At the optPBE-vdW level, BeCuAuSiSe4 (I-4, No. 82) shows a formation energy of -0.3 eV per atom.
At the LDA level, Sr2LaRuO6 (P-1, No. 2) (remark: not the ground state; doubtful: it includes the strain energy of another functional's geometry) shows a formation energy of -2.7 eV per atom.
According to r²SCAN, MoSiN2 (P3m1, No. 156) has a formation energy of -0.7 eV per atom.
At the AM05 level, Ba2Mg3In (R-3m, No. 166) shows a formation energy of -0.2 eV per atom.
According to HSE06, Mn2FeSn (F-43m, No. 216) has a formation energy of 0.2 eV per atom.
At the PBEsol level, AlLa2Y (I-4m2) shows a formation energy of -0.2 eV per atom.
According to HSE06+D3(BJ), LiO8 (P-1, No. 2) has a formation energy of 0.1 eV per atom.
At the PBEsol level, BaCa2Mg (P4/mmm, No. 123) shows a formation energy of 0.0 eV per atom.